Simulation summary

trigonal Hf2Ni3AuAl2 (P3m1) by r²SCAN => (ρλ)_max (worst transport axis) 123 ×10⁻¹⁶ Ω m²
tetragonal Fe14AlSi (P4/mmm) by r²SCAN => (ρλ)_max (worst transport axis) 13.7 ×10⁻¹⁶ Ω m², transport spin polarization 69 %
monoclinic Ca3In2 (C2/c) by r²SCAN => (ρλ)_max (worst transport axis) 34.7 ×10⁻¹⁶ Ω m²
rhombohedral Ru2Rh4Pd (R-3m) by r²SCAN => (ρλ)_max (worst transport axis) 8.25 ×10⁻¹⁶ Ω m²
monoclinic MnFeNi4 (C2/m) by r²SCAN => (ρλ)_max (worst transport axis) 11.1 ×10⁻¹⁶ Ω m², transport spin polarization 71 %
monoclinic Ba3CoC4 (C2/m) by r²SCAN => (ρλ)_max (worst transport axis) 86.4 ×10⁻¹⁶ Ω m²
orthorhombic CuPd2F11 (Ibam) by r2SCAN+rVV10 => (ρλ)_max (worst transport axis) 137 ×10⁻¹⁶ Ω m², transport spin polarization 99 %
La2Au4Al3Sn (P-4m2) by r²SCAN => (ρλ)_max (worst transport axis) 19.0 ×10⁻¹⁶ Ω m²